Calculated properties

Boltzmann equation in PET-MAD, on a structure that the potential relaxed and DFT didn't, with Ge's mass set to 118.7 gives Sn2GeTeSe2 (Pnma, no. 62) (temperature: 300, mass of: Ge, mass: 118.7) a share of the lattice thermal conductivity that is tunnelling between modes at 300 K by the Boltzmann equation in a learned potential, with one element's mass changed of 8.81 %, a share of the heat-carrying phonons' scattering that is by four-phonon collisions at 300 K by the Boltzmann equation in a learned potential, with one element's mass changed of 13.9 %, a free path beyond which half of the heat is carried at 300 K by the Boltzmann equation in a learned potential, with one element's mass changed of 14.8 nm, a lattice thermal conductivity along a at 300 K by the Boltzmann equation in a learned potential, with one element's mass changed of 0.38 W/(m K), a lattice thermal conductivity along b at 300 K by the Boltzmann equation in a learned potential, with one element's mass changed of 3.24 W/(m K) and a lattice thermal conductivity along c at 300 K by the Boltzmann equation in a learned potential, with one element's mass changed of 1.01 W/(m K).
Boltzmann equation in PET-MAD, on a structure that the potential relaxed and DFT didn't, with Cd's mass set to 65.4 predicts that cadmium tin diphosphide (CdSnP2) (P-4m2, no. 115) (temperature: 300, grain: 20, mass of: Cd, mass: 65.4) has a share of the lattice thermal conductivity that is tunnelling between modes at 300 K by the Boltzmann equation in a learned potential, with one element's mass changed of 0.10 %, a share of the heat-carrying phonons' scattering that is by four-phonon collisions at 300 K by the Boltzmann equation in a learned potential, with one element's mass changed of 25.8 %, a free path beyond which half of the heat is carried at 300 K by the Boltzmann equation in a learned potential, with one element's mass changed of 296.2 nm, a lattice thermal conductivity along a at 300 K by the Boltzmann equation in a learned potential, with one element's mass changed of 30.75 W/(m K), a lattice thermal conductivity along b at 300 K by the Boltzmann equation in a learned potential, with one element's mass changed of 30.75 W/(m K) and a lattice thermal conductivity along c at 300 K by the Boltzmann equation in a learned potential, with one element's mass changed of 28.62 W/(m K).
Boltzmann equation in PET-MAD, on a structure that the potential relaxed and DFT didn't, with Mg's mass set to 65.4 gives Mg2SnAs2Se (I-4m2, no. 119) (temperature: 300, mass of: Mg, mass: 65.4) a share of the lattice thermal conductivity that is tunnelling between modes at 300 K by the Boltzmann equation in a learned potential, with one element's mass changed of 0.83 %, a share of the heat-carrying phonons' scattering that is by four-phonon collisions at 300 K by the Boltzmann equation in a learned potential, with one element's mass changed of 12.2 %, a free path beyond which half of the heat is carried at 300 K by the Boltzmann equation in a learned potential, with one element's mass changed of 105.8 nm, a lattice thermal conductivity along a at 300 K by the Boltzmann equation in a learned potential, with one element's mass changed of 15.43 W/(m K), a lattice thermal conductivity along b at 300 K by the Boltzmann equation in a learned potential, with one element's mass changed of 15.43 W/(m K) and a lattice thermal conductivity along c at 300 K by the Boltzmann equation in a learned potential, with one element's mass changed of 9.96 W/(m K).
Boltzmann equation in PET-MAD, on a structure that the potential relaxed and DFT didn't, with Na's mass set to 39.1 predicts that Na4Cu2O3 (Cmcm) (temperature: 300, mass of: Na, mass: 39.1) has a share of the lattice thermal conductivity that is tunnelling between modes at 300 K by the Boltzmann equation in a learned potential, with one element's mass changed of 11.32 %, a share of the heat-carrying phonons' scattering that is by four-phonon collisions at 300 K by the Boltzmann equation in a learned potential, with one element's mass changed of 9.2 %, a free path beyond which half of the heat is carried at 300 K by the Boltzmann equation in a learned potential, with one element's mass changed of 19.3 nm, a lattice thermal conductivity along a at 300 K by the Boltzmann equation in a learned potential, with one element's mass changed of 3.49 W/(m K), a lattice thermal conductivity along b at 300 K by the Boltzmann equation in a learned potential, with one element's mass changed of 3.91 W/(m K) and a lattice thermal conductivity along c at 300 K by the Boltzmann equation in a learned potential, with one element's mass changed of 3.03 W/(m K).
Boltzmann equation in PET-MAD, on a structure that the potential relaxed and DFT didn't, with Cd's mass set to 200.6 gives CdInPS (P3m1, no. 156) (temperature: 300, mass of: Cd, mass: 200.6) a share of the lattice thermal conductivity that is tunnelling between modes at 300 K by the Boltzmann equation in a learned potential, with one element's mass changed of 0.17 %, a share of the heat-carrying phonons' scattering that is by four-phonon collisions at 300 K by the Boltzmann equation in a learned potential, with one element's mass changed of 19.7 %, a free path beyond which half of the heat is carried at 300 K by the Boltzmann equation in a learned potential, with one element's mass changed of 104.0 nm, a lattice thermal conductivity along a at 300 K by the Boltzmann equation in a learned potential, with one element's mass changed of 14.36 W/(m K), a lattice thermal conductivity along b at 300 K by the Boltzmann equation in a learned potential, with one element's mass changed of 14.36 W/(m K) and a lattice thermal conductivity along c at 300 K by the Boltzmann equation in a learned potential, with one element's mass changed of 11.23 W/(m K).
Boltzmann equation in PET-MAD, on a structure that the potential relaxed and DFT didn't, with Ba's mass set to 40 gives BaNiO3 (P63/mmc) (temperature: 300, mass of: Ba, mass: 40.0) a share of the lattice thermal conductivity that is tunnelling between modes at 300 K by the Boltzmann equation in a learned potential, with one element's mass changed of 1.88 %, a share of the heat-carrying phonons' scattering that is by four-phonon collisions at 300 K by the Boltzmann equation in a learned potential, with one element's mass changed of 10.9 %, a free path beyond which half of the heat is carried at 300 K by the Boltzmann equation in a learned potential, with one element's mass changed of 22.7 nm, a lattice thermal conductivity along a at 300 K by the Boltzmann equation in a learned potential, with one element's mass changed of 4.18 W/(m K), a lattice thermal conductivity along b at 300 K by the Boltzmann equation in a learned potential, with one element's mass changed of 4.18 W/(m K) and a lattice thermal conductivity along c at 300 K by the Boltzmann equation in a learned potential, with one element's mass changed of 34.76 W/(m K).
Boltzmann equation in PET-MAD, on a structure that the potential relaxed and DFT didn't, with Li's mass set to 23 gives LiCuO2 (C2/m, no. 12) (temperature: 300, mass of: Li, mass: 23.0) a share of the lattice thermal conductivity that is tunnelling between modes at 300 K by the Boltzmann equation in a learned potential, with one element's mass changed of 3.55 %, a share of the heat-carrying phonons' scattering that is by four-phonon collisions at 300 K by the Boltzmann equation in a learned potential, with one element's mass changed of 26.0 %, a free path beyond which half of the heat is carried at 300 K by the Boltzmann equation in a learned potential, with one element's mass changed of 8.6 nm, a lattice thermal conductivity along a at 300 K by the Boltzmann equation in a learned potential, with one element's mass changed of 3.38 W/(m K), a lattice thermal conductivity along b at 300 K by the Boltzmann equation in a learned potential, with one element's mass changed of 21.16 W/(m K) and a lattice thermal conductivity along c at 300 K by the Boltzmann equation in a learned potential, with one element's mass changed of 4.36 W/(m K).
Boltzmann equation in PET-MAD, on a structure that the potential relaxed and DFT didn't, with Hg's mass set to 24 predicts that HgAs2O6 (P-31m, no. 162) (temperature: 300, grain: 50, mass of: Hg, mass: 24.0) has a share of the lattice thermal conductivity that is tunnelling between modes at 300 K by the Boltzmann equation in a learned potential, with one element's mass changed of 2.72 %, a share of the heat-carrying phonons' scattering that is by four-phonon collisions at 300 K by the Boltzmann equation in a learned potential, with one element's mass changed of 4.2 %, a free path beyond which half of the heat is carried at 300 K by the Boltzmann equation in a learned potential, with one element's mass changed of 26.6 nm, a lattice thermal conductivity along a at 300 K by the Boltzmann equation in a learned potential, with one element's mass changed of 17.95 W/(m K), a lattice thermal conductivity along b at 300 K by the Boltzmann equation in a learned potential, with one element's mass changed of 17.95 W/(m K) and a lattice thermal conductivity along c at 300 K by the Boltzmann equation in a learned potential, with one element's mass changed of 5.50 W/(m K).
Boltzmann equation in PET-MAD, on a structure that the potential relaxed and DFT didn't, with O's mass set to 32 gives NiPdO2 (Pmmm) (temperature: 300, mass of: O, mass: 32.0) a share of the lattice thermal conductivity that is tunnelling between modes at 300 K by the Boltzmann equation in a learned potential, with one element's mass changed of 0.12 %, a share of the heat-carrying phonons' scattering that is by four-phonon collisions at 300 K by the Boltzmann equation in a learned potential, with one element's mass changed of 4.6 %, a free path beyond which half of the heat is carried at 300 K by the Boltzmann equation in a learned potential, with one element's mass changed of 112.1 nm, a lattice thermal conductivity along a at 300 K by the Boltzmann equation in a learned potential, with one element's mass changed of 90.52 W/(m K), a lattice thermal conductivity along b at 300 K by the Boltzmann equation in a learned potential, with one element's mass changed of 67.95 W/(m K) and a lattice thermal conductivity along c at 300 K by the Boltzmann equation in a learned potential, with one element's mass changed of 66.62 W/(m K).
Boltzmann equation in PET-MAD, on a structure that the potential relaxed and DFT didn't, with Si's mass set to 65.4 gives zinc silicon diphosphide (ZnSiP2) (I-42d, no. 122) (temperature: 300, mass of: Si, mass: 65.4) a share of the lattice thermal conductivity that is tunnelling between modes at 300 K by the Boltzmann equation in a learned potential, with one element's mass changed of 1.00 %, a share of the heat-carrying phonons' scattering that is by four-phonon collisions at 300 K by the Boltzmann equation in a learned potential, with one element's mass changed of 8.0 %, a free path beyond which half of the heat is carried at 300 K by the Boltzmann equation in a learned potential, with one element's mass changed of 431.1 nm, a lattice thermal conductivity along a at 300 K by the Boltzmann equation in a learned potential, with one element's mass changed of 35.43 W/(m K), a lattice thermal conductivity along b at 300 K by the Boltzmann equation in a learned potential, with one element's mass changed of 35.43 W/(m K) and a lattice thermal conductivity along c at 300 K by the Boltzmann equation in a learned potential, with one element's mass changed of 34.65 W/(m K).
Boltzmann equation in PET-MAD, on a structure that the potential relaxed and DFT didn't, with Al's mass set to 9 gives L21 Fe2VAl (temperature: 300, mass of: Al, mass: 9.0) a share of the lattice thermal conductivity that is tunnelling between modes at 300 K by the Boltzmann equation in a learned potential, with one element's mass changed of 0.00 %, a share of the heat-carrying phonons' scattering that is by four-phonon collisions at 300 K by the Boltzmann equation in a learned potential, with one element's mass changed of 21.0 %, a free path beyond which half of the heat is carried at 300 K by the Boltzmann equation in a learned potential, with one element's mass changed of 251.8 nm, a lattice thermal conductivity along a at 300 K by the Boltzmann equation in a learned potential, with one element's mass changed of 202.05 W/(m K), a lattice thermal conductivity along b at 300 K by the Boltzmann equation in a learned potential, with one element's mass changed of 202.05 W/(m K) and a lattice thermal conductivity along c at 300 K by the Boltzmann equation in a learned potential, with one element's mass changed of 202.05 W/(m K).
Boltzmann equation in PET-MAD, on a structure that the potential relaxed and DFT didn't, with Sn's mass set to 47.9 gives ScSnBO5 (Cc, no. 9) (temperature: 300, grain: 20, mass of: Sn, mass: 47.9) a share of the lattice thermal conductivity that is tunnelling between modes at 300 K by the Boltzmann equation in a learned potential, with one element's mass changed of 3.27 %, a share of the heat-carrying phonons' scattering that is by four-phonon collisions at 300 K by the Boltzmann equation in a learned potential, with one element's mass changed of 2.8 %, a free path beyond which half of the heat is carried at 300 K by the Boltzmann equation in a learned potential, with one element's mass changed of 48.4 nm, a lattice thermal conductivity along a at 300 K by the Boltzmann equation in a learned potential, with one element's mass changed of 14.43 W/(m K), a lattice thermal conductivity along b at 300 K by the Boltzmann equation in a learned potential, with one element's mass changed of 12.14 W/(m K) and a lattice thermal conductivity along c at 300 K by the Boltzmann equation in a learned potential, with one element's mass changed of 13.65 W/(m K).